Within r2SCAN+rVV10, Zr substituting for Pb in alpha-PbO [P4/nmm] (1 in 16) is found to have a lattice constant a of 3.988 Å, a lattice constant c of 4.914 Å, a mean distance from the doped site to its 4 nearest neighbours of 2.046 Å and a change in volume per atom of -1.449 %.

A substitutional I impurity at the Se site (site 1 of 2) in TiPt2S2Se4 [P-3m1] (1 out of 16) was studied in r2SCAN+SOC, where its density of states within about 0.4 eV of the Fermi level equals 0.399 states/eV per atom.